Computed values

harmonic transition-state theory on RPBE//rev-vdW-DF2 run on N2* → 2 N* on F-precovered Ru(0001) (11.8 F/nm²), supercell area of 1.02 nm² (remark: the reactant is unbound in this method, so this means little) finished: log10 of the forward rate coefficient in s⁻¹ at 200 °C = -31.8, log10 of the forward rate coefficient in s⁻¹ at 300 °C = -24.2, log10 of the forward rate coefficient in s⁻¹ at 400 °C = -18.9
harmonic transition-state theory on r2SCAN+rVV10//rev-vdW-DF2 run on reaction Rh(EtCp)(chd)* → Rh(cyclo[CH2CHCHCHCHCH])(EtCp)* + H* on Rh(111), chd: 1,3-cyclohexadiene (remark: the same calculation in rev-vdW-DF2 missed its lab check on barriers; the slab's lower magnetic state isn't used) finished: log10 of the forward rate coefficient in s⁻¹ at 200 °C = 5.6, log10 of the forward rate coefficient in s⁻¹ at 300 °C = 6.9, log10 of the forward rate coefficient in s⁻¹ at 400 °C = 7.8, lg(k_rev/s⁻¹) at 300 °C, site-normalised, unit coverages = -16.3, log₁₀ of the surface reaction probability per collision from the gas phase at 300 °C = 0.0
harmonic transition-state theory on r2SCAN+rVV10//rev-vdW-DF2 run on reaction MoCp(CO)2(NO)* + H* → Mo(CO)2(NO)* + CpH* on Mo(110) precovered with 4.6 H per nm², supercell area of 1.75 nm² (remark: the same calculation in rev-vdW-DF2 missed its lab check on clean surfaces' barriers; the barrier may be too high, as the path starts above the reactants' lowest state; the path may rise further; only an estimate, as no saddle converged; may be too fast, as any rise to the separated fragments isn't counted; further bonds break past the saddle) finished: log10(kf/s⁻¹) at 200 °C, per site at unit coverages = -23.9, log10(kf/s⁻¹) at 300 °C, per site at unit coverages = -17.0, log10(kf/s⁻¹) at 400 °C, per site at unit coverages = -12.1
harmonic transition-state theory on r2SCAN+rVV10//rev-vdW-DF2 run on the reaction Ir(cyclo[CH2CHCHCHCHCH])(EtCp)* → Ir(EtCp)* + cyclo[CH2CHCHCHCHCH]* on Ir(111) (remark: the same calculation in rev-vdW-DF2 missed its lab check on barriers) finished: log10 of the forward rate coefficient in s⁻¹ at 200 °C = 6.7, log10 of the forward rate coefficient in s⁻¹ at 300 °C = 7.8, log10 of the forward rate coefficient in s⁻¹ at 400 °C = 8.6, lg(k_rev/s⁻¹) at 300 °C, site-normalised, unit coverages = -2.2
harmonic transition-state theory on rev-vdW-DF2 run on *CH3CHCH3 → *CH3CCH3 + *H on NiSi2(111) (Si-terminated) (remark: this method missed its lab check on barriers) finished: log10 of the forward rate coefficient in s⁻¹ at 200 °C = -4.5, log10 of the forward rate coefficient in s⁻¹ at 300 °C = -1.4, log10 of the forward rate coefficient in s⁻¹ at 400 °C = 0.7, lg(k_rev/s⁻¹) at 300 °C, site-normalised, unit coverages = 7.6